Simulation summary

At the DFT-r2SCAN level, the C54 TiSi2(001) / 4 atomic planes of Mo2N (fcc metal with ordered N in half of its octahedral holes)(001) / C54 TiSi2(001) junction (bottom crystal first, 7:8:7 matched surface cells, up to 2% strain, close-packed rows rotated 14° in the second crystal and 14° from those in the third, indexed with a < b < c) (remark: an idealized interface) shows an interlayer spacing (between the Mo2N and the upper TiSi2) of 2.28 Å, a shortest N-Si distance (between the Mo2N and the upper TiSi2) of 2.94 Å, a shortest N-Ti distance (between the Mo2N and the upper TiSi2) of 2.15 Å, a shortest Mo-Si distance (between the Mo2N and the upper TiSi2) of 2.42 Å and a shortest Mo-Ti distance (between the Mo2N and the upper TiSi2) of 2.63 Å.
At the r²SCAN+rVV10 level, the fcc Ir(111) / one sheet of 2H-MoS2 / fcc Ir(111) junction (listed from the bottom up, matched at 4:3:4 surface cells, strained by up to 0.7%, each crystal's close-packed rows turned from the last one's by 30° then 30°, the two leads aligned, taking the sheet's zigzag rows) (remark: an idealized interface) shows an interlayer spacing (between the 2H-MoS2 and the upper Ir) of 2.28 Å, a shortest S-Ir distance (between the 2H-MoS2 and the upper Ir) of 2.36 Å and a shortest Mo-Ir distance (between the 2H-MoS2 and the upper Ir) of 3.87 Å.
According to DFT-r2SCAN, the C40 TaSi2(0001) / 7 atomic planes of N-terminated rock-salt TiN(111) / C40 TaSi2(0001) junction (listed from the bottom up, matched at 3:7:3 surface cells, strained by up to 3%, each crystal's close-packed rows turned from the last one's by 17° then 17°) (remark: an idealized interface) has an interlayer spacing (between the TiN and the upper TaSi2) of 1.66 Å, a shortest N-Si distance (between the TiN and the upper TaSi2) of 1.83 Å, a shortest N-Ta distance (between the TiN and the upper TaSi2) of 2.05 Å, a shortest Ti-Si distance (between the TiN and the upper TaSi2) of 2.94 Å and a shortest Ti-Ta distance (between the TiN and the upper TaSi2) of 2.82 Å.
At the DFT-r2SCAN level, the fcc Ir(111) / 4 atomic planes of W2N (fcc metal with ordered N in half of its octahedral holes)(001) / fcc Ir(111) junction (bottom/middle/top, surface cell ratio 15:5:15, ε_max = 2.8%, in-plane rotation of close-packed rows between adjacent crystals 4° (lower interface), 4° (upper interface), leads co-oriented) (remark: an idealized interface; a layer is distorted or partly rebuilt) shows an interlayer spacing (between the W2N and the upper Ir) of 2.41 Å, a shortest N-Ir distance (between the W2N and the upper Ir) of 2.84 Å and a shortest W-Ir distance (between the W2N and the upper Ir) of 2.45 Å.
According to DFT-r2SCAN, the bcc Mo(110)/CsCl-type RuAl(110) interface (sequence from the lowest layer up, 11:6 near-coincidence of surface cells, strains within 0.6%, 9° rotation between one crystal's close-packed rows and the next's) (remark: an idealized interface) has an interlayer spacing (between the lower Mo and the upper RuAl) of 2.31 Å, a shortest Mo-Al distance (between the lower Mo and the upper RuAl) of 2.64 Å and a shortest Mo-Ru distance (between the lower Mo and the upper RuAl) of 2.44 Å.
At the DFT-r2SCAN level, the fcc Ir(111) / 2 atomic planes of bcc W(110) / fcc Ir(111) junction (listed from the bottom up, matched at 15:14:15 surface cells, strained by up to 1.8%, each crystal's close-packed rows turned from the last one's by 11° then 11°, the two leads twinned) (remark: an idealized interface) shows an interlayer spacing (between the W and the upper Ir) of 2.28 Å and a shortest W-Ir distance (between the W and the upper Ir) of 2.48 Å.
At the DFT-r2SCAN level, the Ta-terminated rock-salt TaN(111) / CsCl-type NiAl(110) junction (sequence from the lowest layer up, 11:8 near-coincidence of surface cells, strains within 1.8%, 8° rotation between one crystal's close-packed rows and the next's) (remark: an idealized interface) shows an interlayer spacing (between the lower TaN and the upper NiAl) of 2.28 Å, a shortest N-Al distance (between the lower TaN and the upper NiAl) of 3.58 Å, a shortest N-Ni distance (between the lower TaN and the upper NiAl) of 3.40 Å, a shortest Ta-Al distance (between the lower TaN and the upper NiAl) of 2.63 Å and a shortest Ta-Ni distance (between the lower TaN and the upper NiAl) of 2.47 Å.
According to DFT-r2SCAN, the fcc Rh(111) / Pd3Si-terminated Fe2P-type Pd2Si(0001) junction (sequence from the lowest layer up, 16:3 near-coincidence of surface cells, strains within 2.1%, 21° rotation between one crystal's close-packed rows and the next's) (remark: an idealized interface; a lower structure may exist) has an interlayer spacing (between the lower Rh and the upper Pd2Si) of 2.18 Å, a shortest Rh-Si distance (between the lower Rh and the upper Pd2Si) of 2.27 Å and a shortest Rh-Pd distance (between the lower Rh and the upper Pd2Si) of 2.65 Å.